DFT results

HSE06 ΔSCF on r2SCAN geometries predicts that the nearest metal to an H on metal at an O vacancy holding one H (charge -1; with two electrons trapped on metals) in amorphous InGaZnO4 (cooled at 270 K/ps) (remark: not checked against measurements; a learned potential made the glass; without the cell's charged background, about 0.2 eV higher per unit of positive charge; most sites may ionize in a larger cell; most sites include a lasting rearrangement of the glass; most sites are probably less stable than at charge +1) has a Zn 2p BE shift vs. the defect-free film's Zn mean (average of 7 Zn sites) of 0.24 eV, a minimum Zn 2p core-level shift (CLS) across 7 Zn sites, referenced to the mean Zn binding energy in the defect-free film of -0.03 eV and a ΔBE(Zn 2p) relative to the Zn mean in the defect-free film (max of 7 Zn sites) of 0.68 eV.